Computed values

formula	space group	system	theory	remark	result
HfSiO4	I41/amd	Sc on Hf's site, charge -1, atom: Si with 4 O at 1.61 to 1.63 Å, 3.0 Å from the defect	PBEsol ΔSCF on r2SCAN geometries	such values missed their lab check; the frozen core may make Si's shifts 10 to 20% too large	core-level Si 2p binding-energy shift (relative to the perfect crystal) -0.48 eV
gaseous SiH2I	-	name: iodosilyl radical	binary-encounter-Bethe (BEB) theory on G0W0 levels//ωB97X-D3(BJ)	not checked against measurements	total electron-impact ionization cross section at 70 eV 9.89 Å²; total electron-impact ionization cross section at 100 eV 8.96 Å²; total electron-impact ionization cross section at 200 eV 6.42 Å²; total electron-impact ionization cross section at 500 eV 3.48 Å²; total electron-impact ionization cross section at 1000 eV 2.04 Å²
α-Al2O3	R-3c	La on Al's site next to La on Al's site, in its lowest form at each charge	hybrid DFT (HSE06)	not checked against measurements	relaxation volume (charge +1, Fermi level at the valence band top) 35.1 Å³; relaxation volume (charge +1, Fermi level at the conduction band bottom) 43.3 Å³
orthorhombic antipolar ZrO2 (space group No. 61, Pbca) containing lutetium on 6.25% of its cation sites and charge-balancing oxygen vacancies on 1.56% of its O sites	-	clamped to the polar phase's (111) plane at +2% biaxial strain, in its own lowest orientation, one quasi-random Zr30Lu2O63 cell	DFT (r2SCAN)	not checked against measurements	energy relative to the polar Pca21 film 1.0 meV per formula unit